triclinic C₁₀H₁₁ClO₂ (No. 2) was studied in r2SCAN+rVV10, where its bulk modulus equals 13 GPa.